Relaxed structures from a DFT study of Ag (Fm-3m); in shear on (001) along [110]

They can include metastable forms, forms that only their symmetry keeps from distorting, and reference structures, such as a clean host or a free molecule. Many lattices were held, and may come from another functional.

The crystal (Ag), relaxed in r2SCAN with its shear strain held at 1.4% and its other strains free:
{"group": "C2/m", "cell": {"a": 4.997, "b": 2.904, "c": 2.903, "beta": 124.72}, "sites": [["Ag", "2a", 0, 0, 0]]}

The crystal (Ag), relaxed in r2SCAN with its shear strain held at 3.5% and its other strains free:
{"group": "C2/m", "cell": {"a": 4.959, "b": 2.901, "c": 2.896, "beta": 123.71}, "sites": [["Ag", "2a", 0, 0, 0]]}

The crystal (Ag), relaxed in r2SCAN with its shear strain held at 7% and its other strains free:
{"group": "C2/m", "cell": {"a": 4.91, "b": 2.895, "c": 2.879, "beta": 121.86}, "sites": [["Ag", "2a", 0, 0, 0]]}

The crystal (Ag), relaxed in r2SCAN with its shear strain held at 10.5% and its other strains free:
{"group": "C2/m", "cell": {"a": 4.877, "b": 2.888, "c": 2.859, "beta": 119.86}, "sites": [["Ag", "2a", 0, 0, 0]]}

The crystal (Ag), relaxed in r2SCAN with its shear strain held at 14% and its other strains free:
{"group": "C2/m", "cell": {"a": 4.858, "b": 2.88, "c": 2.838, "beta": 117.77}, "sites": [["Ag", "2a", 0, 0, 0]]}

The crystal (Ag), relaxed in r2SCAN with its shear strain held at 17.5% and its other strains free:
{"group": "C2/m", "cell": {"a": 4.845, "b": 2.872, "c": 2.82, "beta": 115.7}, "sites": [["Ag", "2a", 0, 0, 0]]}

The crystal (Ag), relaxed in r2SCAN with its shear strain held at 24.5% and its other strains free:
{"group": "C2/m", "cell": {"a": 4.837, "b": 2.858, "c": 2.789, "beta": 111.63}, "sites": [["Ag", "2a", 0, 0, 0]]}

The crystal (Ag), relaxed in r2SCAN with its shear strain held at 21% and its other strains free:
{"group": "C2/m", "cell": {"a": 4.84, "b": 2.865, "c": 2.803, "beta": 113.64}, "sites": [["Ag", "2a", 0, 0, 0]]}

The crystal (Ag), relaxed in PBEsol with its shear strain held at 1.4% and its other strains free:
{"group": "C2/m", "cell": {"a": 4.934, "b": 2.867, "c": 2.867, "beta": 124.71}, "sites": [["Ag", "2a", 0, 0, 0]]}

The crystal (Ag), relaxed in PBEsol with its shear strain held at 3.5% and its other strains free:
{"group": "C2/m", "cell": {"a": 4.897, "b": 2.864, "c": 2.86, "beta": 123.71}, "sites": [["Ag", "2a", 0, 0, 0]]}

The crystal (Ag), relaxed in PBEsol with its shear strain held at 7% and its other strains free:
{"group": "C2/m", "cell": {"a": 4.849, "b": 2.859, "c": 2.844, "beta": 121.86}, "sites": [["Ag", "2a", 0, 0, 0]]}

The crystal (Ag), relaxed in PBEsol with its shear strain held at 10.5% and its other strains free:
{"group": "C2/m", "cell": {"a": 4.815, "b": 2.853, "c": 2.824, "beta": 119.87}, "sites": [["Ag", "2a", 0, 0, 0]]}

The crystal (Ag), relaxed in PBEsol with its shear strain held at 14% and its other strains free:
{"group": "C2/m", "cell": {"a": 4.794, "b": 2.846, "c": 2.804, "beta": 117.81}, "sites": [["Ag", "2a", 0, 0, 0]]}

The crystal (Ag), relaxed in PBEsol with its shear strain held at 17.5% and its other strains free:
{"group": "C2/m", "cell": {"a": 4.78, "b": 2.839, "c": 2.786, "beta": 115.74}, "sites": [["Ag", "2a", 0, 0, 0]]}

The crystal (Ag), relaxed in PBEsol with its shear strain held at 24.5% and its other strains free:
{"group": "C2/m", "cell": {"a": 4.772, "b": 2.825, "c": 2.757, "beta": 111.69}, "sites": [["Ag", "2a", 0, 0, 0]]}

The crystal (Ag), relaxed in PBEsol with its shear strain held at 28% and its other strains free:
{"group": "C2/m", "cell": {"a": 4.774, "b": 2.817, "c": 2.746, "beta": 109.72}, "sites": [["Ag", "2a", 0, 0, 0]]}

The crystal (Ag), relaxed in PBEsol with its shear strain held at 21% and its other strains free:
{"group": "C2/m", "cell": {"a": 4.774, "b": 2.832, "c": 2.77, "beta": 113.69}, "sites": [["Ag", "2a", 0, 0, 0]]}

The crystal (Ag), relaxed in RPBE with its shear strain held at 1.4% and its other strains free:
{"group": "C2/m", "cell": {"a": 5.125, "b": 2.978, "c": 2.978, "beta": 124.72}, "sites": [["Ag", "2a", 0, 0, 0]]}

The crystal (Ag), relaxed in RPBE with its shear strain held at 3.5% and its other strains free:
{"group": "C2/m", "cell": {"a": 5.084, "b": 2.976, "c": 2.971, "beta": 123.74}, "sites": [["Ag", "2a", 0, 0, 0]]}

The crystal (Ag), relaxed in RPBE with its shear strain held at 7% and its other strains free:
{"group": "C2/m", "cell": {"a": 5.033, "b": 2.971, "c": 2.955, "beta": 121.91}, "sites": [["Ag", "2a", 0, 0, 0]]}

The crystal (Ag), relaxed in RPBE with its shear strain held at 10.5% and its other strains free:
{"group": "C2/m", "cell": {"a": 5.001, "b": 2.963, "c": 2.935, "beta": 119.9}, "sites": [["Ag", "2a", 0, 0, 0]]}

The crystal (Ag), relaxed in RPBE with its shear strain held at 14% and its other strains free:
{"group": "C2/m", "cell": {"a": 4.981, "b": 2.955, "c": 2.915, "beta": 117.84}, "sites": [["Ag", "2a", 0, 0, 0]]}

The crystal (Ag), relaxed in RPBE with its shear strain held at 17.5% and its other strains free:
{"group": "C2/m", "cell": {"a": 4.969, "b": 2.947, "c": 2.898, "beta": 115.77}, "sites": [["Ag", "2a", 0, 0, 0]]}

The crystal (Ag), relaxed in RPBE with its shear strain held at 24.5% and its other strains free:
{"group": "C2/m", "cell": {"a": 4.962, "b": 2.934, "c": 2.869, "beta": 111.73}, "sites": [["Ag", "2a", 0, 0, 0]]}

The crystal (Ag), relaxed in RPBE with its shear strain held at 28% and its other strains free:
{"group": "C2/m", "cell": {"a": 4.963, "b": 2.927, "c": 2.858, "beta": 109.77}, "sites": [["Ag", "2a", 0, 0, 0]]}

The crystal (Ag), relaxed in RPBE with its shear strain held at 21% and its other strains free:
{"group": "C2/m", "cell": {"a": 4.963, "b": 2.94, "c": 2.882, "beta": 113.73}, "sites": [["Ag", "2a", 0, 0, 0]]}
